DFT results

Q: What does r2SCAN+rVV10 with HSE06 band edges give for Cu(111) on top of Y<sub>2</sub>SiO<sub>5</sub>(001)?
A: The Schottky barrier Φ<sub>n</sub> is 3.44 eV.

Q: What does r2SCAN+rVV10 give for the ZnP<sub>2</sub>(001) [P4<sub>3</sub>2<sub>1</sub>2]/PbSe(100) [Fm-3m] interface?
A: The work of separation (WoS) is 0.543 J m-2, the smallest cross-interface atomic separation is 2.43 Å and the interfacial dipole energy is 0.543 eV.

Q: What does r2SCAN+rVV10 give for the WC(10-10) [P-6m2]/MgS(100) [Fm-3m] interface?
A: The smallest cross-interface atomic separation is 1.87 Å and the interfacial dipole energy is 1.53 eV.

Task: estimate the r2SCAN+rVV10 result for CuZn(110) on Mo2N(101) (anti-anatase structure).
Answer: interfacial cleavage energy 2.69 J m-2, adhesion energy W<sub>ad</sub> (capped at twice the metal's surface energy) 2.69 J m-2, angle of contact 48.0 ° and interlayer distance at the interface 1.72 Å

Task: estimate the r2SCAN+rVV10 result for the LiPb(11-20) [R-3m]/Cu<sub>2</sub>CdSiTe<sub>4</sub>(110) [I-42m] interface.
Answer: smallest cross-interface atomic separation 2.69 Å and interfacial dipole energy -1.22 eV

Q: What does r2SCAN+rVV10 give for the Sc<sub>2</sub>C(0001) [P-3m1]/Bi<sub>2</sub>Te<sub>3</sub>(0001) [R-3m] interface?
A: The smallest cross-interface atomic separation is 2.77 Å and the interfacial dipole energy is 0.0201 eV.

Task: estimate the r2SCAN+rVV10 result for W(110) on Ta2O5(100) (B-type pentoxide structure).
Answer: interlayer distance at the interface 1.62 Å

Task: estimate the r2SCAN+rVV10 result for the AgYTe<sub>2</sub>(100) [P-42<sub>1</sub>m]/SnSe(100) [Pnma] interface.
Answer: work of separation (WoS) 0.221 J m-2, smallest cross-interface atomic separation 3.59 Å and interfacial dipole energy -0.00937 eV

Task: estimate the HSE06 with r2SCAN's spin-orbit shift result for a bilayer with BiClTe on top of MoS<sub>2</sub>.
Answer: calculated bandgap of MoS<sub>2</sub> 2.07 eV and calculated bandgap of BiClTe 1.54 eV

Q: What does r2SCAN+rVV10 give for the GdSb(100) [Fm-3m]/PbS(100) [Fm-3m] interface, coincidence cell 2 (remark: this method failed a lab check: work of separation)?
A: The work of separation (WoS) is 0.535 J m-2.

Q: What does r2SCAN+rVV10 give for the Pt(100) [Fm-3m]/Mg<sub>2</sub>NF(001) [I4<sub>1</sub>/amd] interface (remark: this method failed a lab check: work of separation)?
A: The work of separation (WoS) is 2.11 J m-2.

Q: What does r2SCAN+DMFT at 600 K with a fixed double counting, paramagnetic give for Heusler Co<sub>2</sub>FeGe (Fm-3m) (double counting: fixed, kelvin: 600)?
A: The band gap of the paramagnetic state from DMFT is 0.0 eV, the largest long-lived local moment of the paramagnet along a single axis from dynamical mean-field theory is 2.55 Bohr magnetons and the largest DMFT instantaneous local moment m<sub>inst</sub> along the spin quantisation axis is 2.76 Bohr magnetons.